Simulation summary

ωB97M-V/SMD//B3LYP-D4 gives the aqueous cleavage of the Si-Si bond of SiF3-Si(OH)3 (a cluster model of silicon) by water (3 further explicit waters, in pure water, associative path) (remark: this method missed its lab check) an electronic energy change on forming the reactant complex from the isolated reactants of -45.0 kJ/mol, an electronic energy ΔE of transition state 1 (2 hydrogen transfers and Si–O bond formation) referenced to the free reactants of -6.8 kJ/mol, an adduct-intermediate electronic energy measured from the reactants at infinite separation of -55.4 kJ/mol, a ΔE(TS2) relative to separated reactants, Si-Si bond cleavage with H transfer of 33.4 kJ/mol and a ΔE_elec of the product complex vs. separated reactants of -182.8 kJ/mol.
ωB97M-V/SMD//B3LYP-D4 gives hydrolysis of the Ge–O bond in the SiGe cluster model GeH(SiH₃)₂-OH by H2O in aqueous solution (3 further explicit waters, in pure water, associative path) (remark: this method missed its lab check) an electronic energy change on forming the reactant complex from the isolated reactants of -31.5 kJ/mol, an electronic energy ΔE of transition state 1 (2 hydrogen transfers and Ge–O bond formation) referenced to the free reactants of 61.2 kJ/mol, an adduct-intermediate electronic energy measured from the reactants at infinite separation of 60.8 kJ/mol, an E_elec of transition state TS2 (Ge–O cleavage with 2-fold H transfer) relative to the sum of the isolated reactant energies of 61.4 kJ/mol and a ΔE_elec of the product complex vs. separated reactants of -30.2 kJ/mol.
ωB97M-V/SMD//B3LYP-D4 predicts that the aqueous oxidation of the Si-Si bond of SiH(SiH3)F-SiH3 (a cluster model of silicon) by peracetic acid with HF (3 further explicit waters, etchant at 1 mol/L, its parts already together, multistep oxidation) (remark: this method missed its lab check) has an electronic energy change on forming the reactant complex from the isolated reactants of -31.2 kJ/mol, a ΔE_el(separated reactants → TS1, Si–O formation + H transfer) of -18.9 kJ/mol, an adduct-intermediate electronic energy measured from the reactants at infinite separation of -14.9 kJ/mol, an electronic energy of the second transition state relative to the separated reactants (Si-O forms, Si-Si breaks, O-O breaks and 3 H transfers) of 28.9 kJ/mol and a ΔE_elec of the product complex vs. separated reactants of -574.3 kJ/mol.
ωB97M-V/SMD//B3LYP-D4 gives the aqueous cleavage of the Si-Si bond of SiH(OH)2-SiH3 (a cluster model of silicon) by water (helped by NH3) (3 further explicit waters, etchant at 1 mol/L, associative path) (remark: this method missed its lab check) an electronic energy change on forming the reactant complex from the isolated reactants of -44.8 kJ/mol, an electronic energy of the first transition state (Si-O bond formation) relative to the separated reactants of -9.4 kJ/mol, an electronic energy ΔE of the first intermediate (an adduct) with the separated reactants as zero of -15.3 kJ/mol, a second-step (H transfer) transition-state electronic energy relative to the reactants at infinite separation of -7.9 kJ/mol, an electronic energy of the adduct intermediate IM2 with respect to the separated reactants of -32.4 kJ/mol and an electronic energy of the third transition state relative to the separated reactants (Si-Si breaks) of -21.2 kJ/mol.
ωB97M-V/SMD//B3LYP-D4 gives the reaction in water of the HF₂⁻ anion with the silicon nitride model compound SiF₃-N(SiH₃)₂ to break the Si–N bond (6 further explicit waters, etchant at 1 mol/L, associative path) (remark: this method missed its lab check) an electronic energy change on forming the reactant complex from the isolated reactants of -20.2 kJ/mol, an electronic energy ΔE of the first intermediate (an adduct) with the separated reactants as zero of -80.7 kJ/mol, an electronic energy of the second transition state relative to the separated reactants, Si-F forms and H transfer of -49.6 kJ/mol, an electronic energy of the adduct intermediate IM2 with respect to the separated reactants of -99.5 kJ/mol, a relative electronic energy of TS3 (transfer of 2 H, separated reactants = 0) of -71.3 kJ/mol and an electronic energy of INT3 (adduct) relative to the separated reactants of -136.3 kJ/mol.
ωB97M-V/SMD//B3LYP-D4 gives the wet-etch step in which OH⁻ cleaves the Si-O bond of SiH(GeH₃)₂-OH, a cluster representing SiGe, in aqueous solution (3 further explicit waters, etchant at 1 mol/L, associative path) (remark: this method missed its lab check) an electronic energy change on forming the reactant complex from the isolated reactants of -77.9 kJ/mol, an electronic energy of the first transition state (Si-O bond formation) relative to the separated reactants of -38.0 kJ/mol, an adduct-intermediate electronic energy measured from the reactants at infinite separation of -69.0 kJ/mol, a relative electronic energy of transition state 2 (Si-O scission and H transfer, separated reactants as zero) of -35.1 kJ/mol and a ΔE_elec of the product complex vs. separated reactants of -77.9 kJ/mol.
ωB97M-V/SMD//B3LYP-D4 predicts that H₃PO₄-assisted hydrolysis of the Si–N bond in the SiBN cluster model Si(NH₂)₃-NHBH₂ in aqueous solution (3 further explicit waters, etchant at 1 mol/L, associative path) (remark: this method missed its lab check) has an electronic energy change on forming the reactant complex from the isolated reactants of -76.4 kJ/mol, an electronic energy of the first transition state (Si-O bond formation) relative to the separated reactants of -55.8 kJ/mol, an electronic energy ΔE of the first intermediate (an adduct) with the separated reactants as zero of -98.3 kJ/mol, an electronic energy of the second saddle point (2 H transferred) relative to the separated-reactant asymptote of -83.5 kJ/mol, an electronic energy of the adduct intermediate IM2 with respect to the separated reactants of -154.0 kJ/mol and a ΔE(TS3, H transfer) relative to isolated reactants of -135.5 kJ/mol.
ωB97M-V/SMD//B3LYP-D4 predicts that the aqueous cleavage of the Si-O bond of Si(OH)2-O in the ring Si(OH)2O(SiH2O)2 (a cluster model of strained SiO2) by HF with H3PO4 (3 further explicit waters, etchant at 1 mol/L, its parts already together, associative path) (remark: this method missed its lab check) has an electronic energy change on forming the reactant complex from the isolated reactants of -33.3 kJ/mol, an electronic energy of the first transition state (Si-F bond formation) relative to the separated reactants of -18.6 kJ/mol, an adduct-intermediate electronic energy measured from the reactants at infinite separation of -37.4 kJ/mol, a relative electronic energy of transition state 2 (Si-O scission and H transfer, separated reactants as zero) of -20.9 kJ/mol and a ΔE_elec of the product complex vs. separated reactants of -69.5 kJ/mol.